First-principles data

Task: estimate the GGA-PBEsol result for nickel (space group Fm-3m) (in tension along [100], other stresses relaxed) (remark: past the first instability in PBEsol).
Answer: d(Ni–Ni) (most elongated Ni–Ni bond, tensile strain ε = 30%) 2.780 Å, d(Ni–Ni) (most elongated Ni–Ni bond, tensile strain ε = 32.5%) 2.813 Å, d(Ni–Ni) (most elongated Ni–Ni bond, tensile strain ε = 35%) 2.847 Å, d(Ni–Ni) (most elongated Ni–Ni bond, tensile strain ε = 37.5%) 2.881 Å, d(Ni–Ni) (most elongated Ni–Ni bond, tensile strain ε = 40%) 2.915 Å and d(Ni–Ni) (most elongated Ni–Ni bond, tensile strain ε = 42.5%) 2.950 Å